{"formula": "Ta₈Au", "sg": "I4/mmm", "xc": "r2SCAN", "electronic DOS at the Fermi energy [per eV per atom]": 0.69}
{"formula": "YHf₂Cu₆", "sg": "P6/mmm", "xc": "r2SCAN", "electronic DOS at the Fermi energy [per eV per atom]": 0.59}
{"formula": "LaY₃Pd₄", "sg": "Pm", "xc": "r2SCAN", "electronic DOS at the Fermi energy [per eV per atom]": 0.66}
{"formula": "SrAu₆Al", "sg": "P4/mmm", "xc": "r2SCAN", "electronic DOS at the Fermi energy [per eV per atom]": 0.42}